First-principles data

Compound  System  Theory  Remark  ¹⁷O NMR quadrupolar coupling parameter C_Q [MHz]  EFG asymmetry parameter η
amorphous InGaZnO4 of low density (5.24 g/cm³)  O atom (bonded to 1 In and 2 Zn; 3.47 Å from the defect) at interstitial H (charge +1; as a hydroxyl; nearest metals Zn at 2.4 Å, In at 2.5 Å, In at 2.7 Å, In at 2.7 Å and Zn at 3.6 Å)  DFT (r2SCAN)  such values missed their lab check; a learned potential made the glass  5.42  0.55